CaCu2O4 (Pmna), P substituting for O (site 1 of 2), 1 in 16
functional: HSE06
calculated widest band gap in the vicinity of the Fermi level: 1.937 eV
calculated highest occupied to lowest unoccupied eigenvalue gap: 1.937 eV
net spin magnetization integrated over the cell: 1 μ_B
max. atomic spin moment m_s: 0.720 μ_B

Sn2Ge5Si9 (P1, No. 1), Sb-on-Sn substitution (next to 2 Ge and 2 Si), 1 in 4
functional: vdW-DF3-opt2
calculated widest band gap in the vicinity of the Fermi level: 0.343 eV
calculated highest occupied to lowest unoccupied eigenvalue gap: 0.000 eV